[r2SCAN on HSE06 geometries] zincblende Si0.5Ge0.5, interstitial H atom (H_i), an ordered alloy, charge 0, spin 1/2, about C3v symmetry, nucleus: Ge with 4 Si at 2.38 to 2.41 Å and 1 H at 2.69 Å, 3.86 Å from the atom with the most spin, mean of 3 alike (remark: this charge is never the stable one; probably depends on the cell's size; sensitive to the k-mesh; the isotropic part lacks core polarization): isotropic ⁷³Ge hyperfine coupling a = -4.09 MHz, axial ⁷³Ge hyperfine coupling b (A∥ = a + 2b) = -1.15 MHz
[PBEsol on HSE06 geometries] Ge, Ge self-interstitial (Ge_i), at the measured lattice, charge +1, spin 1/2, about Cs symmetry, nucleus: Ge with 5 Ge at 2.41 to 2.82 Å, 5.13 Å from the atom with the most spin (remark: this charge is never the stable one; the isotropic part lacks core polarization): isotropic ⁷³Ge hyperfine coupling a = -14.9 MHz, axial ⁷³Ge hyperfine coupling b (A∥ = a + 2b) = -1.84 MHz
[DD-PBE0 on HSE06 geometries] Si, Ge-Fe pair (Ge_Si–Fe_i), charge +1, spin 3/2, about Cs symmetry, nucleus: Ge with 4 Si at 2.39 to 2.43 Å and 1 Fe at 2.83 Å, part of the defect, 2.83 Å from the atom with the most spin (remark: the isotropic part lacks core polarization): isotropic ⁷³Ge hyperfine coupling a = -2.74 MHz, axial ⁷³Ge hyperfine coupling b (A∥ = a + 2b) = 0.26 MHz
[DD-PBE0 on HSE06 geometries] rutile GeO2 in P42/mnm, vacancy of Ge, charge -3, spin 1/2, about C1 symmetry, nucleus: Ge with 6 O at 1.74 to 1.97 Å, 1.91 Å from the atom with the most spin (remark: the isotropic part lacks core polarization): isotropic ⁷³Ge hyperfine coupling a = 10.2 MHz, axial ⁷³Ge hyperfine coupling b (A∥ = a + 2b) = 0.34 MHz